Calculated properties

C10H8O4N6 [P-1] by r2SCAN+rVV10 → average atomic basin volume of carbon from Bader analysis 8.4 Å3, average atomic basin volume of hydrogen from Bader analysis 6.1 Å3, average atomic basin volume of oxygen from Bader analysis 15.4 Å3, average atomic basin volume of nitrogen from Bader analysis 13.9 Å3
La2MgFe2 [Cmmm] by r2SCAN → Curie point 1150 K, magnetic transition temperature from mean-field theory (MFT) 1800 K, Θ_CW 1800 K, energy span of the magnon dispersion 879 meV
spinel Cr₂CuSe₄ by r2SCAN → magnetization M 0.75 μB per atom; vs experiment: saturation moment per atom 0.706 μB (normal spinel)
BaTl₂Y [No. 123] by r2SCAN → perceptual lightness L* 82, CIELAB red-green coordinate a* -1, CIE b* 6, C* (CIELAB color) 6